DFT results

amorphous InGaZnO4 of low density (4.75 g/cm³), Zn atom (bonded to 2 O; to 3 O without the defect; 1.61 Å from the defect) at an O vacancy (charge 0; the missing O was bonded to 2 In and 1 Zn; nearest metals Zn at 1.6 Å, In at 1.9 Å, In at 2.5 Å, Ga at 3.0 Å and Ga at 3.5 Å) by HSE06 on r2SCAN geometries (remark: such values missed their lab check; a learned potential made the glass) => quadrupole coupling C_Q of ⁶⁷Zn 45.8 MHz